DFT results

According to rev-vdW-DF2, Al4 Mo1 Ni2 Ti1 (space group Pmm2, orthorhombic) has an E_form of -0.35 eV per atom.